Calculated properties

formula & symmetry & theory & remark & result & experiment \\
\hline
Y3SeS2F3 & R32 & SevenNet-l3i5 (machine-learned potential) & - & shear modulus (Hill average) 42.74 GPa; Young's modulus (Hill average) 111.9 GPa; highest zone-centre vibration of the computed cell 352.5 cm⁻¹; energy of mixing from YSeF and YSF in the P-6m2 structure 7.244 meV/atom; Poisson's ratio (Hill average) 0.309; longitudinal speed of sound in a polycrystal 5.595 km/s & - \\
cubic V$_3$HfCo$_4$ & Im$\bar{3}$m & PET-OMat-S (machine-learned potential) & - & shear modulus (Hill average) 69.35 GPa; Young's modulus (Hill average) 184.1 GPa; highest zone-centre vibration of the computed cell 264.1 cm⁻¹; energy of mixing from CoV and CoHf in the Pm-3m structure 60.15 meV/atom; Poisson's ratio (Hill average) 0.327; longitudinal speed of sound in a polycrystal 5.488 km/s & - \\
orthorhombic AgBF$_4$ (silver tetrafluoroborate) & Cmcm & PBEsol & - & shear modulus (Hill average) 6.66 GPa; Young's modulus (Hill average) 18.66 GPa; Poisson's ratio (Hill average) 0.402; longitudinal speed of sound in a polycrystal 3.188 km/s; transverse speed of sound in a polycrystal 1.291 km/s & - \\
triclinic Bi$_3$SbS$_4$Br$_4$ & P1 & PET-OMAD-S+D3(BJ) (machine-learned potential) & - & shear modulus (Hill average) 18.01 GPa; Young's modulus (Hill average) 46.28 GPa; highest zone-centre vibration of the computed cell 306.2 cm⁻¹; energy of mixing from SbSBr and BiSBr in the C2/m structure -2.526 meV/atom; Poisson's ratio (Hill average) 0.285 & - \\
triclinic InAl$_3$P$_2$AsSb & P1 & GFN1-xTB (tight binding) & - & shear modulus (Hill average) 24.04 GPa; Young's modulus (Hill average) 52.74 GPa; highest zone-centre vibration of the computed cell 458.8 cm⁻¹; energy of mixing from In4P2AsSb and Al4P2AsSb in the I-4 structure -213.2 meV/atom; Poisson's ratio (Hill average) 0.097; Vickers hardness (empirical estimate) 3.630 GPa & - \\
tetragonal Ga$_2$IrRu & P4/mmm & PET-OMAD-S (machine-learned potential) & - & shear modulus (Hill average) 91.52 GPa; Young's modulus (Hill average) 240.5 GPa; elastic constant C11 341.5 GPa; elastic constant C12 144.4 GPa; elastic constant C13 161.5 GPa; elastic constant C33 319.2 GPa & - \\
rhombohedral MnV$_3$Hf$_2$ & R$\bar{3}$m & MACE-MPA-0 (machine-learned potential) & - & shear modulus (Hill average) 53.31 GPa; Young's modulus (Hill average) 144.1 GPa; elastic constant C11 224.7 GPa; elastic constant C12 118.3 GPa; elastic constant C13 129.1 GPa; elastic constant C33 257.1 GPa & - \\
Ca3PbS4 & P4/mmm & PET-OMat-S (machine-learned potential) & - & shear modulus (Hill average) 35.23 GPa; Young's modulus (Hill average) 86.96 GPa; Poisson's ratio (Hill average) 0.234; longitudinal speed of sound in a polycrystal 5.120 km/s; transverse speed of sound in a polycrystal 3.016 km/s; elastic Debye temperature 343.0 K & - \\
tetragonal Nb$_3$Ta$_4$ & I4/mmm & MACE-MPA-0 (machine-learned potential) & - & shear modulus (Hill average) 23.09 GPa; Young's modulus (Hill average) 66.39 GPa; elastic constant C11 232.5 GPa; elastic constant C12 151.6 GPa; elastic constant C13 150.8 GPa; elastic constant C33 232.1 GPa & - \\
tetragonal CoRhBaAs$_2$ & I$\bar{4}$m2 & PET-OMat-S (machine-learned potential) & - & shear modulus (Hill average) 26.24 GPa; Young's modulus (Hill average) 69.01 GPa; elastic constant C11 111.0 GPa; elastic constant C12 18.76 GPa; elastic constant C13 54.26 GPa; elastic constant C33 83.12 GPa & - \\
trigonal Mg$_5$CaAs$_4$ & P$\bar{3}$m1 & MACE-MPA-0 (machine-learned potential) & - & shear modulus (Hill average) 21.64 GPa; Young's modulus (Hill average) 56.99 GPa; elastic constant C11 91.86 GPa; elastic constant C12 48.60 GPa; elastic constant C13 26.81 GPa; elastic constant C33 83.31 GPa & - \\
orthorhombic CuSbTe$_2$ (copper antimony ditelluride) & Pnma & PET-OMAD-S (machine-learned potential) & - & shear modulus (Hill average) 16.41 GPa; Young's modulus (Hill average) 42.98 GPa; Poisson's ratio (Hill average) 0.310; longitudinal speed of sound in a polycrystal 3.031 km/s; transverse speed of sound in a polycrystal 1.591 km/s; elastic Debye temperature 174.0 K & CuSbTe2 (phase not stated): Debye temperature 175 K \\
In4PNSb2 & Amm2 & PET-MAD-S 1.6 (machine-learned potential) & - & shear modulus (Hill average) 22.69 GPa; Young's modulus (Hill average) 60.34 GPa; Poisson's ratio (Hill average) 0.329; Vickers hardness (empirical estimate) 3.427 GPa; longitudinal speed of sound in a polycrystal 3.930 km/s; transverse speed of sound in a polycrystal 1.982 km/s & - \\
MgBiSbF12 & P1 & PET-MAD-S 1.6+D3(BJ) (machine-learned potential) & - & shear modulus (Hill average) 19.73 GPa; Young's modulus (Hill average) 46.83 GPa; highest zone-centre vibration of the computed cell 692.0 cm⁻¹; energy of mixing from MgBi2F12 and MgSb2F12 in the P-1 structure 1.606 meV/atom; Poisson's ratio (Hill average) 0.187 & - \\
monoclinic V$_2$MoN & C2/m & PET-OMat-S (machine-learned potential) & - & shear modulus (Hill average) 102.4 GPa; Young's modulus (Hill average) 268.2 GPa; Poisson's ratio (Hill average) 0.310; longitudinal speed of sound in a polycrystal 7.093 km/s; transverse speed of sound in a polycrystal 3.725 km/s; elastic Debye temperature 543.0 K & - \\
hexagonal NbHf$_3$C$_2$N$_2$ & P$\bar{6}$m2 & SevenNet-l3i5 (machine-learned potential) & - & shear modulus (Hill average) 122.7 GPa; Young's modulus (Hill average) 314.0 GPa; elastic constant C11 403.4 GPa; elastic constant C12 155.5 GPa; elastic constant C13 139.2 GPa; elastic constant C33 466.4 GPa & - \\
CaScTaAu2 & I-4m2 & PET-MAD-S 1.6 (machine-learned potential) & - & shear modulus (Hill average) 24.46 GPa; Young's modulus (Hill average) 67.29 GPa; elastic constant C11 119.8 GPa; elastic constant C12 55.74 GPa; elastic constant C13 84.23 GPa; elastic constant C33 142.7 GPa & - \\
chalcopyrite cadmium tin arsenide & - & PET-OMAD-S (machine-learned potential) & - & shear modulus (Hill average) 24.58 GPa; Young's modulus (Hill average) 64.02 GPa; elastic constant C11 75.81 GPa; elastic constant C12 43.71 GPa; elastic constant C13 43.31 GPa; elastic constant C33 73.41 GPa & Young's modulus 75 GPa \\
monoclinic In$_6$AsP$_2$Sb$_3$ & C2/m & PET-MAD-S 1.6 (machine-learned potential) & - & shear modulus (Hill average) 24.49 GPa; Young's modulus (Hill average) 64.55 GPa; highest zone-centre vibration of the computed cell 217.1 cm⁻¹; energy of mixing from In2AsSb and In2PSb in the R-3m structure 1.189 meV/atom; Poisson's ratio (Hill average) 0.318; longitudinal speed of sound in a polycrystal 3.712 km/s & - \\
Li5PSe & P4/mmm & MACE-MPA-0 (machine-learned potential) & - & shear modulus (Hill average) 30.95 GPa; Young's modulus (Hill average) 74.49 GPa; elastic constant C11 94.26 GPa; elastic constant C12 1.23 GPa; elastic constant C13 30.21 GPa; elastic constant C33 65.00 GPa & - \\
orthorhombic ZnNb$_5$ & Cmmm & PET-OMAD-S (machine-learned potential) & - & shear modulus (Hill average) 40.28 GPa; Young's modulus (Hill average) 110.8 GPa; highest zone-centre vibration of the computed cell 215.7 cm⁻¹; Poisson's ratio (Hill average) 0.375; longitudinal speed of sound in a polycrystal 4.821 km/s; transverse speed of sound in a polycrystal 2.154 km/s & - \\
tetragonal GaRh$_2$Ta & I4/mmm & PET-OMat-S (machine-learned potential) & - & shear modulus (Hill average) 56.99 GPa; Young's modulus (Hill average) 156.9 GPa; elastic constant C11 235.6 GPa; elastic constant C12 203.7 GPa; elastic constant C13 182.0 GPa; elastic constant C33 304.1 GPa & - \\
rhombohedral TiYN$_2$ & R$\bar{3}$m & PET-MAD-S 1.6 (machine-learned potential) & - & shear modulus (Hill average) 147.9 GPa; Young's modulus (Hill average) 354.7 GPa; elastic constant C11 369.1 GPa; elastic constant C12 97.92 GPa; elastic constant C13 105.1 GPa; elastic constant C33 418.1 GPa & - \\
tetragonal Al$_5$CoMo & P4/mmm & PET-OMat-S (machine-learned potential) & - & shear modulus (Hill average) 66.64 GPa; Young's modulus (Hill average) 171.4 GPa; elastic constant C11 193.3 GPa; elastic constant C12 98.81 GPa; elastic constant C13 99.97 GPa; elastic constant C33 220.2 GPa & - \\
Ca2Si3O8 & C2/m & PBEsol & - & shear modulus (Hill average) 74.97 GPa; Young's modulus (Hill average) 195.4 GPa; Poisson's ratio (Hill average) 0.303; longitudinal speed of sound in a polycrystal 8.582 km/s; transverse speed of sound in a polycrystal 4.561 km/s & - \\
Hg8Se5Te3 & P3m1 & Stillinger-Weber (force field) & - & shear modulus (Hill average) 16.38 GPa; Young's modulus (Hill average) 44.04 GPa; elastic constant C11 69.43 GPa; elastic constant C12 37.20 GPa; elastic constant C13 34.14 GPa; elastic constant C33 74.77 GPa & - \\
rhombohedral AlScZn$_3$S$_6$ & R3m & PET-OMAD-S+D3(BJ) (machine-learned potential) & - & shear modulus (Hill average) 24.57 GPa; Young's modulus (Hill average) 66.55 GPa; elastic constant C11 106.5 GPa; elastic constant C12 53.69 GPa; elastic constant C13 62.04 GPa; elastic constant C33 119.2 GPa & - \\
rhombohedral PtMnBr$_6$ & R$\bar{3}$ & PET-OMat-S (machine-learned potential) & not the ground state & shear modulus (Hill average) 15.05 GPa; Young's modulus (Hill average) 38.29 GPa; elastic constant C11 41.40 GPa; elastic constant C12 13.05 GPa; elastic constant C13 23.60 GPa; elastic constant C33 59.43 GPa & - \\
tetragonal GaNi$_2$Co & P4/mmm & PET-OMat-S (machine-learned potential) & - & shear modulus (Hill average) 70.14 GPa; Young's modulus (Hill average) 185.6 GPa; elastic constant C11 212.6 GPa; elastic constant C12 158.6 GPa; elastic constant C13 143.5 GPa; elastic constant C33 260.1 GPa & - \\
orthorhombic Mn$_2$La$_2$O$_3$Te$_2$ & Immm & PBEsol & - & shear modulus (Hill average) 41.74 GPa; Young's modulus (Hill average) 104.4 GPa; largest spin moment on one atom 3.721 μB; Poisson's ratio (Hill average) 0.251; longitudinal speed of sound in a polycrystal 4.322 km/s; transverse speed of sound in a polycrystal 2.494 km/s & - \\
tetragonal Ni$_2$AuSi & I4/mcm & MACE-MPA-0 (machine-learned potential) & - & shear modulus (Hill average) 49.80 GPa; Young's modulus (Hill average) 134.1 GPa; elastic constant C11 214.3 GPa; elastic constant C12 92.86 GPa; elastic constant C13 108.4 GPa; elastic constant C33 270.9 GPa & - \\
orthorhombic AlAg$_2$Ca$_3$ & Cmmm & PET-MAD-S 1.6 (machine-learned potential) & - & shear modulus (Hill average) 21.65 GPa; Young's modulus (Hill average) 55.41 GPa; Poisson's ratio (Hill average) 0.280; longitudinal speed of sound in a polycrystal 4.216 km/s; transverse speed of sound in a polycrystal 2.331 km/s; elastic Debye temperature 263.7 K & - \\